NbTe3, tantalum substitutional on niobium in a sheet, 1 out of 8
functional: DFT (r2SCAN)
density of electronic states g(E) within roughly 0.4 eV on either side of the Fermi level: 0.413 states/eV per atom

Rh2PtCdO6 [#65]
functional: DFT (PBEsol)
density of electronic states g(E) within roughly 0.4 eV on either side of the Fermi level: 0.626 states/eV per atom

In5Ag4Au3 [#8], cadmium substitutional on indium (next to 4 Ag, 2 Au and 3 In), 1 out of 15
functional: HISS
density of electronic states g(E) within roughly 0.4 eV on either side of the Fermi level: 0.219 states/eV per atom

Al2Co2Ge [#164], neutral native cobalt interstitial, simulation box of 30 atoms
functional: hybrid DFT (HSE06)
density of electronic states g(E) within roughly 0.4 eV on either side of the Fermi level: 0.302 states/eV per atom

CuCo4 [#187], silver substitutional on copper, 12.5% Ag substitution
functional: DFT (PBEsol)
density of electronic states g(E) within roughly 0.4 eV on either side of the Fermi level: 0.946 states/eV per atom
degree of spin polarisation around E_F: -49.28 %
net spin magnetic moment per cell: 49.92 Bohr magnetons
largest local magnetic moment (spin contribution): 1.619 Bohr magnetons

Ti2CaO4 [#63]
functional: r2SCAN+SOC
density of electronic states g(E) within roughly 0.4 eV on either side of the Fermi level: 0.419 states/eV per atom

Pt2Al3 [P-3m1], Ta substituting for Al (6-fold site), 1 in 18
functional: DFT (r2SCAN)
density of electronic states g(E) within roughly 0.4 eV on either side of the Fermi level: 0.217 states/eV per atom

HfCoGe [P4/nmm], neutral Ge vacancy, 24-atom cell
functional: DFT (PBEsol)
density of electronic states g(E) within roughly 0.4 eV on either side of the Fermi level: 0.727 states/eV per atom

AlSc6Mg5 [#65], neutral hydrogen interstitial, simulation box of 36 atoms
functional: DFT (PBEsol)
density of electronic states g(E) within roughly 0.4 eV on either side of the Fermi level: 0.927 states/eV per atom

IrCuAl2 [Fm-3m], neutral Cu-on-Al antisite, 32-atom cell
functional: optB88-vdW
density of electronic states g(E) within roughly 0.4 eV on either side of the Fermi level: 0.354 states/eV per atom

Ta5Ti3C8 [R3m], Si substituting for C (site 8 of 8), 12.5% Si
functional: r2SCAN+SOC
density of electronic states g(E) within roughly 0.4 eV on either side of the Fermi level: 0.354 states/eV per atom

Sn3InLa3 [#12]
functional: DFT (PBEsol)
density of electronic states g(E) within roughly 0.4 eV on either side of the Fermi level: 0.713 states/eV per atom
Voigt–Reuss–Hill shear modulus: 29.60 GPa
Young's modulus E in the Hill approximation: 76.42 GPa
Poisson's ratio ν_H in the Hill approximation: 0.291
longitudinal sound speed in the polycrystalline material: 3.750 km/s
aggregate shear-wave velocity V_S: 2.037 km/s

Hf5TeSe7 [#8]
functional: DFT (PBEsol)
density of electronic states g(E) within roughly 0.4 eV on either side of the Fermi level: 0.387 states/eV per atom
mixing enthalpy with respect to C2/m Hf5Te8 and C2/m Hf5Se8: 5.035 meV per atom

Rh4ScLa2P3 [#115]
functional: r2SCAN+D3(BJ)
density of electronic states g(E) within roughly 0.4 eV on either side of the Fermi level: 0.538 states/eV per atom

PtNiCo2B4 [#8]
functional: hybrid DFT (HSE06)
density of electronic states g(E) within roughly 0.4 eV on either side of the Fermi level: 0.267 states/eV per atom

Mo2WNbC2 [#4], neutral hydrogen interstitial, simulation box of 24 atoms
functional: r2SCAN+rVV10
density of electronic states g(E) within roughly 0.4 eV on either side of the Fermi level: 0.458 states/eV per atom

La3RhPt2In3 [P31m]
functional: vdW-DF2
density of electronic states g(E) within roughly 0.4 eV on either side of the Fermi level: 0.718 states/eV per atom

Rh3Nb2Ta [#123]
functional: hybrid DFT (HSE06)
density of electronic states g(E) within roughly 0.4 eV on either side of the Fermi level: 0.663 states/eV per atom

rock-salt ThC [Fm-3m], B substituting for C, 1 in 16
functional: DFT (PBEsol)
density of electronic states g(E) within roughly 0.4 eV on either side of the Fermi level: 0.555 states/eV per atom

Hf2S [#194]
functional: DFT (r2SCAN)
density of electronic states g(E) within roughly 0.4 eV on either side of the Fermi level: 0.457 states/eV per atom

Ba5Ga2Sb [Fmmm], neutral Sb vacancy, 32-atom cell
functional: r2SCAN+SOC
density of electronic states g(E) within roughly 0.4 eV on either side of the Fermi level: 0.918 states/eV per atom

AgMo7 [#12], zinc substitutional on silver, 1 out of 4
functional: DFT (r2SCAN)
density of electronic states g(E) within roughly 0.4 eV on either side of the Fermi level: 0.658 states/eV per atom

NiPS [P21/c]
functional: DFT (PBEsol)
density of electronic states g(E) within roughly 0.4 eV on either side of the Fermi level: 0.553 states/eV per atom

FeNb3Zr2 [#166], scandium substitutional on niobium, 16.7% Sc substitution
functional: DFT (PBEsol)
density of electronic states g(E) within roughly 0.4 eV on either side of the Fermi level: 0.934 states/eV per atom